[SevenNet-0 (machine-learned potential)] Ga2AlP2Sb [P3m1]: polycrystalline shear modulus in the Voigt-Reuss-Hill approximation = 24.17 GPa, isotropic Young's modulus in the Voigt–Reuss–Hill (VRH) scheme = 64.52 GPa, elastic stiffness constant C11 = 98.75 GPa, elastic stiffness constant C12 = 47.35 GPa, elastic stiffness constant C13 = 45.10 GPa, elastic stiffness constant C33 = 114.9 GPa
[LDA] C49 TiSi2 [Cmcm]: density of electronic states g(E) within roughly 0.2 eV on either side of the Fermi level = 0.273 states/eV per atom